At the RPBE ΔSCF on r2SCAN+rVV10 geometries level, a C atom (bonded to 3 H and Al; one of 3 alike) of intact adsorbed AlMe3 on NH-terminated TiN(111) (1 ML of NH on the sites of the next N layer) (surface coverage 1.08 nm⁻²) (remark: not checked against measurements; an idealized termination; the hole is probably overscreened in this small cell) shows a C 1s CLS (reference: C bonded to 3 H and Al in TMAl gas, WF of the adsorbate-free surface added) of -3.31 eV. According to PBEsol ΔSCF on r2SCAN+rVV10 geometries, a C atom (in C5CrO5; bonded to O and Cr; one of 5 alike) of the adsorbed product of the step Cr(CO)6 → Cr(CO)5* + CO on β-Si3N4(0001) with 6.0 NH2 and 6.0 NH per nm² (coverage 0.67 per nm²) (remark: not checked against measurements; the product may have lower forms; less sure, as electrons probably drifted into a level that the hole pulls down) has a C 1s core-level shift with respect to the C atom bound to O and Cr in gaseous Cr(CO)6 of -2.72 eV. According to RPBE ΔSCF on r2SCAN+rVV10 geometries, a C atom (bonded to H and 2 C, and to 2 Mo of the surface; one of 2 alike) of intact adsorbed RuCp2 on clean Mo(110) (surface coverage 0.89 nm⁻²) (remark: not checked against measurements; partly dissociated, with a bond stretched by over 18%) has a work-function-corrected C 1s BE shift (adsorbate-free surface Φ added) relative to C bonded to H, 2 C and Ru in gas-phase Ru(C5H5)2 of -1.39 eV. At the PBEsol ΔSCF on r2SCAN+rVV10 geometries level, a C atom (in C2H5S; bonded to 3 H and C) of reacted EtSH (split into C2H5S (on Al) and H (on O)) on bare amorphous Al2O3 substrate (surface coverage 0.90 nm⁻²) (remark: not checked against measurements; one small patch, and a learned potential made the glass; other products may be lower) shows a C 1s ΔBE vs. C bonded to 3 H and C in EtSH gas of -1.18 eV. At the r2SCAN ΔSCF on r2SCAN+rVV10 geometries level, a C atom (in C2H3O2; bonded to 3 H and C) of the adsorbed product of the step OH* + AcOH → OAc* + H2O on hydroxylated (010) surface of β-Ga2O3 with OH densities of 5.8 nm⁻² (terminal) and 5.8 nm⁻² (bridging) (surface coverage 0.73 nm⁻²) (remark: not checked against measurements; the product may have lower forms) shows a C 1s core-level shift (CLS) from the line of C with bonds to 3 H and to C in gas-phase AcOH of -0.88 eV, an initial-state contribution to the C 1s core-level shift relative to C bonded to 3 H and C in gas-phase AcOH of 0.15 eV and a C 1s BE shift due to final-state effects (ref. C bound to 3 H and C in AcOH vapour) of -1.03 eV. According to PBEsol ΔSCF on r2SCAN+rVV10 geometries, a C atom (in C7H5CoO2; bonded to H, 2 C and Co; one of 5 alike) of reacted CoCp(CO)2 (turned into C7H7CoNO2 (with NH2 from the slab, on Hf)) on aminated monoclinic HfO2(001) (bridging NH2: 3.8 nm⁻², bridging OH: 3.8 nm⁻²) (surface coverage 0.95 nm⁻²) (remark: not checked against measurements; the surface is metastable, as it has a lower form; other products may be lower; less sure, as electrons probably drifted into a level that the hole pulls down) has a core-level C 1s binding-energy shift (relative to C bonded to H, 2 C and Co in gaseous CoCp(CO)2) of -1.84 eV. At the r2SCAN ΔSCF level, Sc on Si's site next to interstitial F in 4H-SiC (P63mc) (4H polytype, charge 0, on the C site with 4 Si at 1.89 Å and the Si site with 4 C at 1.88 to 1.89 Å, atom: C with 1 F at 1.43 Å and 3 Si at 1.87 Å, 1.4 Å from the defect) (remark: such values missed their lab check) shows a C 1s core-level shift relative to the same site in the perfect crystal of 2.18 eV, a C 1s BE shift referenced to the mean over C sites in the pristine host of 2.20 eV, an initial-state C 1s binding-energy shift with respect to the corresponding site in the pristine crystal of 1.78 eV and a screening contribution to the C 1s binding-energy shift with respect to the corresponding site in the pristine crystal of 0.40 eV. According to RPBE ΔSCF on r2SCAN+rVV10 geometries, a C atom (bonded to 3 H and N; one of 4 alike) of intact adsorbed SiMe2(NMe2)2 on clean Ta(110) (surface coverage 0.81 nm⁻²) (remark: not checked against measurements; at best metastable, as a reacted form is lower) has an E_B(C 1s) + Φ(adsorbate-free surface) − E_B(C 1s, C bonded to 3 H and N in SiMe2(NMe2)2 gas) of -0.30 eV. At the r2SCAN ΔSCF on r2SCAN+rVV10 geometries level, a C atom (bonded to 2 H, N and C; one of 2 alike) of intact adsorbed HNEt2 on clean Cu(111) (surface coverage 1.14 nm⁻²) (remark: not checked against measurements; the hole is probably overscreened in this small cell) shows a core-level C 1s binding-energy shift (relative to C bonded to 2 H, N and C in gaseous HNEt2, after adding the adsorbate-free surface's work function) of -0.59 eV and a final-state (screening) part of the C 1s shift (relative to C bonded to 2 H, N and C in gaseous HNEt2, after adding the adsorbate-free surface's work function) of -2.21 eV. According to PBEsol ΔSCF on r2SCAN+rVV10 geometries, a C atom (bonded to 2 H and 2 C; one of 2 alike) of intact adsorbed BuSH on (2×2)-O/Ru(0001) (0.25 ML, hcp hollow) (surface coverage 0.99 nm⁻²) (remark: not checked against measurements; the hole is probably overscreened in this small cell) has a core-level C 1s binding-energy shift (relative to C bonded to 2 H and 2 C in gaseous BuSH, the lower in binding energy of 2 such, after adding the adsorbate-free surface's work function) of -0.70 eV. According to CCSD(T) with a fixed core hole on r2SCAN+rVV10 geometries, a C atom (bonded to 3 H and C; one of 2 alike) of gaseous isobutene (isolated gas-phase molecule) has a XPS chemical shift of C 1s vs. C bonded to 4 H in CH4(g) of -0.13 eV. According to PBEsol ΔSCF on r2SCAN+rVV10 geometries, a C atom (in C2H6In; bonded to 3 H and In; one of 2 alike) of the adsorbed product of the step O-H* + InMe3 → O-InMe2* + CH4 on α-quartz SiO2(10-10) surface with vicinal silanols at 7.6 per square nanometre (surface coverage 0.76 nm⁻²) (remark: not checked against measurements; the product may have lower forms) has a ΔE_B(C 1s) relative to gas-phase TMIn (C bound to 3 H and In) of -0.02 eV. At the r2SCAN ΔSCF on r2SCAN+rVV10 geometries level, a C atom (bonded to 3 H and C; C-C 1.49 Å; one of 4 alike) of intact adsorbed Ir(acac)3 on bare Ir(111) (coverage 0.63 per nm²) (remark: not checked against measurements) shows a core-level C 1s binding-energy shift (relative to C bonded to 3 H and C in gaseous Ir(acac)3, after adding the adsorbate-free surface's work function) of 0.01 eV, an initial-state part of the C 1s shift (relative to C bonded to 3 H and C in gaseous Ir(acac)3, after adding the adsorbate-free surface's work function) of 1.74 eV and a final-state (screening) part of the C 1s shift (relative to C bonded to 3 H and C in gaseous Ir(acac)3, after adding the adsorbate-free surface's work function) of -1.73 eV. According to PBEsol ΔSCF on r2SCAN geometries, a nearest-neighbor Sc_Hf–C_O pair in hafnium zirconate (Pc) (polar orthorhombic phase, Hf and Zr in alternate (001) planes, charge +1, on the O site with 2 Hf at 2.04 to 2.13 Å and 1 Zr at 2.17 Å, atom: C with 2 O at 1.44 to 1.56 Å, 1 Zr at 2.17 Å, 1 Sc at 2.24 Å and 1 Hf at 2.37 Å, part of the defect) (remark: such values missed their lab check; the ground state's spin is unsure) has a C 1s XPS chemical shift vs. C on the O site (q = -2) of 4.96 eV. At the r2SCAN ΔSCF level, C on O's site next to Sr on Zr's site in monoclinic ZrO2 (P21/c) (charge +2, on the O site with 3 Zr at 2.05 to 2.16 Å, atom: C with 2 O at 1.31 to 1.32 Å and 2 Zr at 2.36 to 2.64 Å, part of the defect) (remark: such values missed their lab check; less sure, as charge may have moved towards the hole) shows a C 1s core-level binding energy shift relative to interstitial C in charge state +4 of -3.80 eV and a final-state component of the C 1s CLS (vs. C_i with q = +4) of -0.38 eV. According to HSE06 ΔSCF on r2SCAN+rVV10 geometries, a C atom (in C3H7O; bonded to 3 H and C; one of 2 alike) of reacted iPrOH (split into C3H7O (on Zn) and H (on O)) on (0001)-oriented wurtzite-phase ZnO, surface-hydroxylated to 5.6 bridging OH groups/nm² (surface coverage 0.92 nm⁻²) (remark: not checked against measurements; the slab has an unscreened polarization field; other products may be lower) has a C 1s CLS referenced to C bonded to 3 H and C in the free iPrOH molecule, mean of 2 such atoms of -2.46 eV. At the r2SCAN ΔSCF on HSE06 geometries level, a C atom (bonded to 3 Si at 1.78 to 1.80 Å; 3.3 Å from the defect's centre; 1.2 Å into the 4H-SiC from the interface) at interstitial C (charge 0; 1.1 Å into the amorphous SiO2 from the interface) in a stack of SiO2 on 4H-SiC(1-100) (remark: atoms' shifts narrowly missed their lab check; one small model of the interface) shows a C 1s binding energy shift with respect to the average in the interior of defect-free 4H-SiC of -1.72 eV. At the HSE06 ΔSCF on r2SCAN+rVV10 geometries level, a C atom (bonded to N and 3 C) of intact adsorbed Ta(NtBu)(NEt2)3 on adsorbate-free Si(100) with buckled Si-Si dimers in a p(2×2) arrangement (surface coverage 0.42 nm⁻²) (remark: not checked against measurements; at best metastable, as a reacted form is lower) shows a core-level C 1s binding-energy shift (relative to C bonded to N and 3 C in gaseous Ta(NtBu)(NEt2)3) of 0.45 eV. According to PBEsol ΔSCF on r2SCAN+rVV10 geometries, a C atom (in C5H7O2; bonded to 3 H and C; one of 2 alike) of reacted acetylacetone (enol) (split into C5H7O2 (on Sn) and H (on O)) on pristine rutile SnO2(110) (surface coverage 0.78 nm⁻²) (remark: not checked against measurements; other products may be lower) has a carbon 1s core-level shift relative to C bonded to 3 H and C in acetylacetone vapour, averaged over 2 such atoms of -0.36 eV. At the RPBE ΔSCF on r2SCAN+rVV10 geometries level, a C atom (bonded to H and 2 C, and to Rh of the surface; one of 4 alike) of intact adsorbed HfCp(NMe2)3 on bare Rh(111) (coverage 1.01 per nm²) (remark: not checked against measurements; partly dissociated, with a bond stretched by over 18%) shows a core-level C 1s binding-energy shift (relative to C bonded to H, 2 C and Hf in gaseous HfCp(NMe2)3, after adding the adsorbate-free surface's work function) of -0.78 eV. At the RPBE ΔSCF on r2SCAN+rVV10 geometries level, a C atom (bonded to H, 2 C and Mg; one of 2 alike) of intact adsorbed MgCp2 on clean W(110) (surface coverage 0.88 nm⁻²) (remark: not checked against measurements; partly dissociated, with a bond stretched by over 18%) shows a core-level C 1s binding-energy shift (relative to C bonded to H, 2 C and Mg in gaseous MgCp2, after adding the adsorbate-free surface's work function) of -0.93 eV.